Computed values

According to r²SCAN, cubic Ni3CoSi8(110) surface [Pm-3m] (no spin) has a surface energy γ of 1.52 J m-2.
According to r²SCAN+rVV10, the (100) surface of chalcopyrite ZnGeP2 [I-42d] has a surface energy γ of 1.13 J m-2.
According to r²SCAN, orthorhombic Ag5IrSc6(110) surface [Cmmm] has a surface energy γ of 1.33 J m-2.
At the r²SCAN level, hexagonal SnTi2(30-32) surface [P-62m] shows a surface energy γ of 1.42 J m-2.
At the r²SCAN level, tetragonal Zr3S(101) surface [P4_2/n] shows a surface energy γ of 1.63 J m-2.
At the r²SCAN level, trigonal MoZr5Ba24O36(1-10) surface [P-3] shows a surface energy γ of 0.64 J m-2.
At the r²SCAN level, orthorhombic bismuth orthoniobate(100) surface shows a surface energy γ of 0.80 J m-2.
According to r²SCAN, the (11-2) surface of TiTaMo [C2/m] has a surface energy γ of 2.55 J m-2.
At the r²SCAN+rVV10 level, tetragonal InAgGeSe4(101) surface [I-4] shows a surface energy γ of 0.54 J m-2.
At the r²SCAN+rVV10 level, orthorhombic Hf2CeN4(100) surface [Pnma] shows a surface energy γ of 1.84 J m-2.
According to r²SCAN, triclinic Zr3WP8O28(100) surface [P1] has a surface energy γ of 0.88 J m-2.
According to r²SCAN, orthorhombic Pd4Te(151) surface [Fdd2] has a surface energy γ of 1.05 J m-2.
According to r²SCAN+D4, the (010) surface of GeTe [Cmcm] has a surface energy γ of 0.14 J m-2.
At the r²SCAN+rVV10 level, hexagonal Sc3SbN2(0001) surface [P6_3/mmc] shows a surface energy γ of 1.62 J m-2.
At the r²SCAN level, the (113) surface of Hf2Ti3Si4 [P41212] shows a surface energy γ of 2.35 J m-2.
At the r²SCAN level, the (321) surface of La3Ag3Bi4 [I-43d] shows a surface energy γ of 0.86 J m-2.
According to r²SCAN, the (100) surface of Ba8In6O17 [C2/m] (remark: may be polar) has a surface energy γ of 0.70 J m-2.
According to r²SCAN+rVV10, the (2-1-16) surface of CuTaF6 [R-3] has a surface energy γ of 0.30 J m-2.
According to r²SCAN+rVV10, triclinic NbBrCl4(-322) surface [P-1] has a surface energy γ of 0.14 J m-2.
According to r²SCAN+rVV10, chalcopyrite copper indium selenide(111) surface has a surface energy γ of 0.65 J m-2.
At the r²SCAN level, rhombohedral Nb3TaLi4O12(10-11) surface [R3] shows a surface energy γ of 1.17 J m-2.
According to r²SCAN, tetragonal Mg4YBa3(104) surface [P4/mmm] has a surface energy γ of 0.56 J m-2.
According to r²SCAN, the (110) surface of BaZrTe3 [Pnma] has a surface energy γ of 0.39 J m-2.
At the r²SCAN level, the (10-11) surface of Sr3Ga2O6 [R-3] (remark: perhaps lowered by a distortion) shows a surface energy γ of 1.00 J m-2.
According to r²SCAN, hexagonal Bi3CuLa5(11-20) surface [P6_3/mcm] has a surface energy γ of 0.77 J m-2.
According to r²SCAN, the (01-15) surface of Sc8Ti9RhB36 [R-3m] has a surface energy γ of 3.19 J m-2.
According to r²SCAN, monoclinic Ir8RuAs23(100) surface [Pm] (remark: may be polar) has a surface energy γ of 1.17 J m-2.
At the r²SCAN level, rhombohedral Al12Sr7RaO24Se2(11-20) surface [R3m] shows a surface energy γ of 1.20 J m-2.
According to r²SCAN, tetragonal Co2BaSi2(001) surface [I4/mmm] (no spin) has a surface energy γ of 0.91 J m-2.
At the r²SCAN level, the (10-4) surface of In4Sn3O12 [P-1] shows a surface energy γ of 1.04 J m-2.
At the r²SCAN+rVV10 level, monoclinic HfAgRbTe3(100) surface [P2_1/m] shows a surface energy γ of 0.42 J m-2.
According to r²SCAN, orthorhombic InAg5Y12(110) surface [Immm] has a surface energy γ of 1.12 J m-2.